Ga5PAs4 (space group R3m), (11-20) surface, 6.0 Å film by WC => valence band maximum below the vacuum level 5.0 eV
Hf2SnS6 (space group C2/m), sheet, 2 layers by PBE+D3(BJ) => valence band maximum below the vacuum level 6.5 eV